Computed values

When RbClO4 (P4_2/nmc) is calculated with hybrid DFT (HSE06), the calculated direct band gap is 7.63 eV.
When C3S2Cl3F (P-1) is calculated with r2SCAN+D4, the calculated direct band gap is 2.31 eV.
We ran DFT-PBE on vacancy-ordered double perovskite K2TiCl6 and found that its calculated direct band gap is 2.14 eV.
When Tl3CdF5 (P4/nmm) is calculated with hybrid DFT (HSE06), the calculated direct band gap is 3.96 eV.